Crystal	Space group	Case	Theory	Calculated smallest direct gap [eV]
ordered Zn0.75Hg0.25S0.75Te0.25	Pmm2	-	r2SCAN meta-GGA	0.661
arsenopyrite-type IrN2	-	-1.5% uniaxial strain along [100]	mBJ	1.297
ordered W0.75Mo0.25Te2	P-6m2	-	DFT-LDA	0.975
AlVO4	P2/c	-	TPSSh	2.432